Calculated properties

We ran r2SCAN+rVV10 on an uncharged 180° domain wall in an SnS-type monolayer of SnS (at +2% strain along the armchair axis with the other axis held, started between two rows, two walls per 10 cells) (remark: not checked against measurements; the wall may be at a saddle, and functionals differ widely) and found that its DW energy EDW (negative if the striped state is preferred) is 69.13 meV/Å, its wall width (from the steepest gradient between rows) is 3.2 Å and its maximum polar displacement between domain walls normalized to the single-domain value is 1.01.